DFT results

Crystal	Space group	Theory	Remark	Mixing energy relative to Au<sub>4</sub>Al<sub>3</sub> and Ag<sub>4</sub>Al<sub>3</sub> in the I4/mmm structure [meV per atom]
intermetallic Ag<sub>3</sub>Au<sub>5</sub>Al<sub>6</sub>	Amm2	mBEEF	doubtful: it includes the strain energy of another functional's geometry	-21.70